Computed values

formula	symmetry	case	theory	isotropic ¹⁴N hyperfine coupling a [MHz]	axial ¹⁴N hyperfine coupling b (A∥ = a + 2b) [MHz]	quadrupole coupling eQVzz/h of ¹⁴N [MHz]	field-gradient asymmetry η	net spin on the atom (in its Voronoi cell) [electrons]	net s spin on the atom (in its PAW sphere) [electrons]
wurtzite AlN	P6₃mc	Na_Al, charge +1, spin 3/2, about C3v symmetry, nucleus: N with 3 Al at 1.86 Å and 1 Na at 2.22 Å, 3.49 Å from the atom with the most spin	HSE06	4.39	4.71	1.73	0.00	0.296	0.009